Simulation summary

According to DFT (r2SCAN), Cr7Ge (Pm-3, No. 200) has a formation energy of 0.26 eV/atom.
At the MACE-MPA-0 (machine-learned potential) level, HfSi3C4 (R3m, No. 160) shows a formation energy of -0.07 eV/atom.
According to hybrid DFT (HSE06), YCuMnGe2 (I-4m2) has a formation energy of -0.54 eV/atom.
At the hybrid DFT (HSE06) level, BaMn2PbGe (Cmcm, No. 63) (remark: not the ground state; doubtful) shows a formation energy of -0.36 eV/atom.
According to r2SCAN+rVV10, Ca2BiInS5 (Cmc21, No. 36) has a formation energy of -1.44 eV/atom.
According to DFT (r2SCAN), Ni3Sb (I4/mmm) has a formation energy of -0.08 eV/atom. In experiments on Ni3Sb (δ, Pmmn), the formation enthalpy is -75.3 kJ/mol.
At the DFT (PBEsol) level, PbCd2Te3 (Imm2, No. 44) shows a formation energy of -0.27 eV/atom.
According to PET-OMat-S (machine-learned potential), Na2LiIrBr6 (P-3m1, No. 164) has a formation energy of -1.11 eV/atom.
At the DFT-LDA level, KNaAl2Po3Te (C2) shows a formation energy of -0.60 eV/atom.
According to r2SCAN+D3(BJ), Ta2MoCB2 (Pm, No. 6) has a formation energy of -0.34 eV/atom.
At the SevenNet-0 (machine-learned potential) level, K3VS2Se2 (Cmm2, No. 35) shows a formation energy of -1.08 eV/atom.
At the DFT (PBEsol) level, CaInGe (P63/mmc, No. 194) shows a formation energy of -0.38 eV/atom.
At the DFT (PBEsol) level, SrMgZn2HF7 (Amm2, No. 38) shows a formation energy of -2.59 eV/atom.
According to vdW-DF-cx, In2At3 (I41/amd, No. 141) (remark: doubtful: it includes the strain energy of another functional's geometry) has a formation energy of -0.41 eV/atom.
At the hybrid DFT (HSE06) level, Pt7Ga (Fm-3m, No. 225) (remark: doubtful: it includes the strain energy of another functional's geometry) shows a formation energy of -0.29 eV/atom.
According to DFT (r2SCAN), Cs3RbAu2Sb2 (Pm, No. 6) has a formation energy of -0.63 eV/atom.